{"compound": "Li8SeS3", "space_group": "Pm-3m", "method": "WC", "volume [Å³/atom]": 16.2}